VHf2C2N (Imm2, No. 44) / PET-MAD-S 1.6 (machine-learned potential) / bulk modulus B 246 GPa
FeTi7N2 (Fm-3m, No. 225) / DFT (PBEsol) (remark: not the ground state) / bulk modulus B 174 GPa
BaLuTe2F (P4/mmm) / PET-MAD-S 1.6 (machine-learned potential) / bulk modulus B 51 GPa
Ag6Au2As (Immm, No. 71), on the lattice of Au2Ag6Sb / DFT (PBEsol) / bulk modulus B 98 GPa
tricopper silicide (Fm-3m, No. 225), on the lattice of Fe3Si / hybrid DFT (HSE06) / bulk modulus B 154 GPa
Cu4IrTi (F-43m, No. 216) / DFT (r2SCAN) / bulk modulus B 202 GPa
Ga4Cu3PdY2 (P-4m2, No. 115) / DFT (r2SCAN) / bulk modulus B 107 GPa
CuRuNb (I4mm, No. 107) / SG4 / bulk modulus B 222 GPa